Calculated properties

crystal	symmetry	case	method	remark	result
Ba2PtCuAl4	Amm2, orthorhombic	-	DFT (LDA)	-	electronic density of states near the Fermi level (within about 0.2 eV) 0.527 states/eV per atom
In4Al3P5As2	R3m	at 2 GPa	DFT-PBEsol	-	calculated min. direct gap 0.988 eV
WHfS2Te2	P-3m1, trigonal	in the unit cell of WMoS2Te2	DFT (LDA)	-	electronic density of states near the Fermi level (within about 0.4 eV) 0.500 states/eV per atom
Ti2FeIr2PdZnGa	I212121, orthorhombic	-	DFT-HSE06	-	calculated energy gap 0.00 eV
Na2Hg2GeSn	P-6m2	-	DFT (LDA)	-	atomic volume 21.7 Å3/atom
C8H8N2O2	C2/c, monoclinic	-	r²SCAN+D3(BJ)	doubtful	harmonic mean of the directional hole effective masses 3.749 mₑ
Ca2LuSbO6	C2/m, monoclinic	-	MACE-MPA-0 (machine-learned potential)	-	G_Hill 72.70 GPa; isotropic Young's modulus in the Voigt–Reuss–Hill (VRH) scheme 185.1 GPa; Hill-averaged Poisson ratio 0.273; polycrystalline P-wave velocity 6.263 km s⁻¹; S-wave velocity of the polycrystalline material 3.500 km s⁻¹; elastic Debye temperature θ_D 490.4 K
Bi2O5	C2/c, monoclinic	-	DFT-PBEsol	-	atomic volume 13.6 Å3/atom
ScAg2BiS4	P2/m, monoclinic	-	PET-MAD-S 1.6+D3(BJ) (machine-learned potential)	-	lowest optical phonon frequency at Γ (imaginary shown as negative) 35.40 cm-1
Pb3CdSe4	P4/mmm, tetragonal	chemically ordered, P4mm	PET-OMat-S (machine-learned potential)	-	E − E(P4/mmm ordering) 0.000 meV per atom
Mn2Pt2Ni3	Cmmm, orthorhombic	-	DFT-r2SCAN	-	atomic volume 13.5 Å3/atom
ZrTiSe2H2Br2	R3m	-1.5% biaxial strain in the (0001) plane	rev-vdW-DF2	-	calculated energy gap 1.17 eV
MnTe	P4/nmm, tetragonal	-	DFT-HSE06	not the ground state	net magnetization 2.10 μB per atom
In2Sb2B3N7	Imm2, orthorhombic	-	PET-OMat-S (machine-learned potential)	-	formation energy from the elements 0.21 eV/atom
Sc3In3TiSe8	R-3m, rhombohedral	-	DFT-PBEsol	-	bulk elastic modulus 42 GPa
HgMg5Se4Te2	P3m1	-	DFT-PBEsol	-	elastic modulus C33 65.13 GPa; elastic modulus C44 11.67 GPa; Hill-averaged Poisson ratio 0.364; polycrystalline P-wave velocity 3.774 km s⁻¹; S-wave velocity of the polycrystalline material 1.746 km s⁻¹; elastic Debye temperature θ_D 191.0 K
Ti2VMoS8	Pmm2, orthorhombic	-	PBEsol+DMFT	-	highest long-lived on-site d-electron moment in the paramagnetic (PM) phase 0.267 Bohr magnetons; largest equal-time local magnetic moment of any d shell 1.799 Bohr magnetons; quasiparticle mass enhancement 1.246
Bi2GeN2O2	P-3m1	-	DFT (LDA)	-	atomic volume 16.6 Å3/atom
Fr2NiF6	Fm-3m, cubic	-	DFT-PBEsol	-	strong-absorption edge at α = 10 × 10⁴ cm⁻¹ 2.712 eV; optical reflectivity at a wavelength of 589 nm 9.862 %; index of refraction at 589 nm 1.916; extinction coefficient κ (λ = 589 nm) 0.003; index of refraction at 193 nm 1.339; extinction coefficient κ (λ = 193 nm) 0.005
MgPb5Se2Te4	P3m1	-	rev-vdW-DF2	doubtful	average electron effective mass 0.65 mₑ
Ba2SrSb2	P-3m1, trigonal	-	EV93	doubtful	average high-frequency dielectric constant 9.316; polarization-averaged long-wavelength refractive index 3.052
SrCuF6	R-3m, rhombohedral	-	DFT-r2SCAN	doubtful: it includes the strain energy of another functional's geometry	formation energy from the elements -2.42 eV/atom
Mn2B	I4/mcm, tetragonal	+3% (001) biaxial strain, out-of-plane dimension fixed	r²SCAN+rVV10	-	electronic density of states near the Fermi level (within about 0.2 eV) 0.840 states/eV per atom
Pb4SrTe5	R-3m, rhombohedral	-	DFT-r2SCAN	-	harmonic mean of the directional hole effective masses 0.193 mₑ